With rev-vdW-DF2, we obtain for an ultrathin sheet of skippenite (Bi2Se2Te) (space group R-3m, rhombohedral) (1 ML) an ionization potential (IP) of 6.22 eV.
Calculations on SiGe(11-20) (space group P-3m1, trigonal) (H-passivated thin film, t = 7.9 Å) with LDA yield an ionization potential (IP) of 4.90 eV.
Calculations on a neutral missing gallium atom (VGa) in Cu2Ga2SSe3 (space group C2, monoclinic) (32-atom supercell) with PBE yield an average outward displacement of the defect's nearest neighbors of -0.096 Å and a maximum host-atom displacement Δr_max of 0.179 Å.
With MACE-MPA-0 (machine-learned potential), we obtain for Zr substituting for Hf in HfTaC2 (space group R-3m) (1 in 7) a substitution energy E_sub of 0.31 eV.
With PBEsol, we obtain for a cobalt-on-nickel substitution (CoNi) in LaNiSi (space group I4_1md, tetragonal) (ε_biaxial = -1.5%, strain plane (001) in the ordered-cell basis, doping level 1/10) a lattice parameter along the a axis of 4.079 Å, a unit cell dimension c of 13.98 Å, an average bond length at the dopant site (3 nearest neighbors) of 2.321 Å and a change in cell volume per atom of -0.226 %.
Calculations on GeSiO4 (space group Pc) with SevenNet-l3i5 (machine-learned potential) yield a V/N of 15.8 A^3/atom.
Calculations on Na2TeO3 (space group P321, trigonal) with PBEsol yield a lattice parameter along the a axis of 5.744 Å, a unit cell dimension c of 6.457 Å, a crystallographic density Dx of 3.989 g/cc, an average nearest-neighbour interatomic distance of 2.068 Å and an avg. distance from Te to its 3 NNs of 1.885 Å.
With PBEsol, we obtain for the (110) surface of rock-salt SrO (space group Fm-3m) (3.6 Å film) an electron affinity (EA) of 1.31 eV. In the lab, SrO (Fm-3m) shows an electron affinity of 1 eV.
With PBE, we obtain for FeSbAs(100) (space group Pmn2_1, orthorhombic) (6.1 Å thin film) (remark: doubtful) a calculated energy gap of 0.00 eV.
With PBEsol, we obtain for a neutral hafnium self-interstitial (Hf_i) in ZrHfO4 (space group P-4m2, tetragonal) (24-atom cell, μi = μi(pure element)) (remark: doubtful) a formation enthalpy of 3.57 eV.
Calculations on WMo(001) (space group Imma, orthorhombic) (13.5 Å thin film) with PBEsol (remark: doubtful) yield a density of states within about 0.2 eV of the Fermi energy of 0.672 states/eV per atom.
With AM05, we obtain for the (100) surface of Ba2Mn2OSe2F2 (space group I4/mmm) (8.5 Å film) a maximum spin magnetic moment on a single atom of 4.350 Bohr magnetons.
With PBEsol, we obtain for the (10-10) facet of zincite (ZnO) (5.6 Å thin film) a calculated lowest direct bandgap of 1.276 eV. In the lab, bulk ZnO (hexagonal, P63mc) shows a band gap of 3.3 eV.
With PBE, we obtain for a neutral missing sodium atom (VNa) in antifluorite Na2Te (24-atom supercell) a calculated largest gap near EF of 2.049 eV and a calculated HOMO-LUMO gap of 0.000 eV.
With HSE06@PBE, we obtain for SnGeTe2 (space group Cm, monoclinic) a calculated lowest direct bandgap of 0.737 eV.
Calculations on orthorhombic Cu2GeSe3 with r²SCAN yield a density of states within about 0.2 eV of the Fermi energy of 0.148 states/eV per atom.